Cd2SrTeO6 (No. 148) by HSE (remark: without LO-TO splitting) → highest-frequency Γ mode without LO–TO splitting 735 cm-1
SnGe6Si (No. 156) by r²SCAN → lowest optical phonon frequency at Γ (imaginary shown as negative) 46.26 cm-1, average κL at room temperature 30.14 W m⁻¹ K⁻¹, lattice contribution to the thermal conductivity normal to the c axis at room temperature 34.85 W m⁻¹ K⁻¹, lattice thermal conductivity parallel to c (300 K) 20.70 W m⁻¹ K⁻¹, directionally averaged lattice thermal conductivity at room temperature without isotope scattering 34.24 W m⁻¹ K⁻¹
Al5Ga2As7 (No. 160) by r²SCAN → enthalpy of formation -0.6 eV atom⁻¹
ZnMgLi2Cs2S4 (No. 21) by PET-OMAD-S (machine-learned potential) → compression modulus 26 GPa